Calculated properties

[GGA-PBE] Nb1 O5 Ta1 (Pmc2₁), under biaxial strain of -1.5% in the (001) plane: electron effective mass = 0.75 m_e
[PBE+D3(BJ)] As1 F1 K4 (R3̄m): electron effective mass = 0.18 m_e
[GGA-PBEsol] SnPtS4, sheet, +3% uniaxial strain along a shortest lattice vector: electron effective mass = 0.53 m_e
[GGA-PBEsol] InNbC2 (P63mc): electron effective mass = 0.55 m_e